Simulation summary

We ran HSE06 on r2SCAN geometries on an O atom (bonded to 1 In and 2 Ga; to 1 In, 1 Ga and 1 Zn without the defect; 2.75 Å from the defect) at an O vacancy with one H 2.5 Å away (charge -1; as H on metal; the missing O was bonded to 1 In and 2 Zn; the metals nearest to the vacant site are Zn at 1.2 Å, In at 1.9 Å, Zn at 2.8 Å, Ga at 3.1 Å and Ga at 3.4 Å) in a-InGaZnO4 (low density, 5.24 g/cc) (remark: such values missed their lab check; a learned potential made the glass; metals trap two of the electrons, and in HSE06 such forms are almost never as stable as charge +1) and found that its ¹⁷O quadrupolar coupling constant C_Q is 4.08 MHz.

We ran DD-PBE0 on r2SCAN geometries on Co interstitial in a-AlN (lowest-energy site per supercell, averaged over supercells) (remark: not checked against measurements; a learned potential made the glass) and found that its trap level Et − Ev (2+/+) is 1.32 eV, its trap level Et − Ev (+/0) is 2.70 eV and its acceptor ionization energy (0/−) is 3.09 eV.

We ran r2SCAN+rVV10 on the reaction O-H* + SiMe2Cl2 → O-SiMe2Cl* + HCl (first ligand exchange) on α-cristobalite SiO2(101) with a single-silanol density of 4.9 nm⁻² (A_cell = 1.63 nm²) (remark: so low a frequency is only rough) and found that its lower bound on the magnitude of the TS imaginary frequency is 87 1/cm.

When CHOH adsorbed on Mo(110) with a precoverage of 7.1 CO nm⁻² (slab cell with a surface area of 1.12 nm²) is calculated with RPBE//rev-vdW-DF2 (remark: the same calculation in rev-vdW-DF2 missed its lab check on clean surfaces; an adsorbed state may be short-lived), the E_ads − E_ads(clean surface), positive if weaker is 0.41 eV.